[EAM (force field)] Al6Ag5 (space group #12): shear modulus (Hill average) = 29.43 GPa, Young's modulus (Hill average) = 80.35 GPa, Poisson's ratio (Hill average) = 0.365, longitudinal speed of sound in a polycrystal = 4.675 km/s, transverse speed of sound in a polycrystal = 2.155 km/s, elastic Debye temperature = 282.7 K
[TASK] YMg2Sr (space group #123), (110)-oriented surface, 11.1 Å film: work function = 2.99 eV
[r2SCAN] ordered CdSe0.625Te0.375 (space group #6), neutral V(Cd) center (site 4 of 8), 32-atom cell: mean outward shift of the defect site's first shell of neighbours = -0.222 Å, largest shift of a host atom = 0.313 Å
[LDA] Cr5MgSe8 (space group #119), Mo(Cr) center (4-fold site), 1 in 10 (remark: doubtful: the average over energy may be far from the value at the Fermi level itself, and can even change the other way): density of states within about 0.4 eV of the Fermi level = 0.383 states/eV per atom, spin polarisation near the Fermi level = 57.37 %
[r2SCAN] Ga2PtLa (space group #63), (100)-oriented surface, 8.7 Å film: density of states within about 0.2 eV of the Fermi level = 0.646 states/eV per atom
[r2SCAN] ordered Cs2PbCl2I0.5Br1.5 (space group #38): formation energy = -1.81 eV per atom
[MACE-MPA-0+D3(BJ) (machine-learned potential)] AgLaCaTe3 (space group #11), (001)-oriented surface, 9.5 Å film: surface energy = 0.43 J/m²
[PBEsol] ordered PuSe0.5S0.5 (space group #123): bulk modulus = 82 GPa